Cu<sub>2</sub>Se<sub>4</sub>Si [I-42m] by r²SCAN -> formation energy -0.29 eV/atom
barium gallium tantalum oxide Ba<sub>4</sub>GaTaO<sub>8</sub> [Cmmm] by MACE-MPA-0 (machine-learned potential) -> formation energy -2.83 eV/atom
ordered LiCdInTe<sub>2.5</sub>Se<sub>0.5</sub> [P1] by HSE -> formation energy -0.74 eV/atom
W2S3Te [P2/m], sheet, 1 layer by r²SCAN+D3(BJ)-ATM+SOC -> formation energy -0.65 eV/atom
indium tin iodide InSnI<sub>3</sub> [C2/m] by HSE -> formation energy -0.60 eV/atom
PdGeSe4 [P2/m], sheet, 1 layer by PET-MAD-S 1.6 (machine-learned potential) (remark: doubtful: it includes the strain energy of another functional's geometry) -> formation energy -0.20 eV/atom
AgInSe<sub>4</sub>Si [I-4] by optB86b-vdW (remark: doubtful: it includes the strain energy of another functional's geometry) -> formation energy -0.39 eV/atom
calcium palladium germanide CaPd<sub>4</sub>Ge<sub>2</sub> [P4<sub>2</sub>/mnm] by PET-OMat-S (machine-learned potential) -> formation energy -0.67 eV/atom
Ti4CO3 [Pm-3m] by r²SCAN -> formation energy -2.24 eV/atom
Li<sub>2</sub>SSeSiTe<sub>2</sub>Zn [P1] by GGA-PBEsol -> formation energy -0.68 eV/atom
AlC<sub>2</sub>Cr<sub>4</sub>Ge [P-6m2] by GGA-PBEsol -> formation energy -0.19 eV/atom
AlIn2GaP3Sb [Pm] by LDA -> formation energy -0.25 eV/atom
AlNi<sub>5</sub>SSe [Cmcm] by rev-vdW-DF2 -> formation energy -0.47 eV/atom
Ta-V-Mn compound Ta<sub>4</sub>VMn<sub>5</sub> [P4/mmm] by r²SCAN -> formation energy -0.12 eV/atom
AlGa2Si3P3 [Cm] by r²SCAN+D4 -> formation energy -0.36 eV/atom
ordered Fr<sub>2</sub>Sb<sub>0.5</sub>As<sub>2.5</sub> [Cm] by r²SCAN -> formation energy -0.52 eV/atom
CsPbInBr4Cl2 [C2] by r²SCAN -> formation energy -1.46 eV/atom
TiCl2I [#63] by r²SCAN+D3(BJ) (remark: doubtful: it includes the strain energy of another functional's geometry) -> formation energy -1.67 eV/atom
TaMnNi5Rh [Pmmm] by BEEF-vdW -> formation energy -0.26 eV/atom
hafnium nickel silicide HfNi<sub>6</sub>Si<sub>6</sub> [P6/mmm] by SevenNet-0 (machine-learned potential) -> formation energy -0.55 eV/atom
ThCr2Si2-type Fe2HoSi2 by MACE-MPA-0 (machine-learned potential) -> formation energy -0.68 eV/atom
Fe-Co-Pt-Ni compound FeCo<sub>2</sub>Pt<sub>5</sub>Ni<sub>2</sub> [P2/m] by r²SCAN -> formation energy -0.19 eV/atom
Ni3PdCu2Sn2 [Pn-3m] by MACE-MPA-0 (machine-learned potential) -> formation energy -0.18 eV/atom
scandium molybdenum nitride Sc<sub>5</sub>MoN<sub>6</sub> [C2/m] by PET-OMat-S (machine-learned potential) -> formation energy -1.72 eV/atom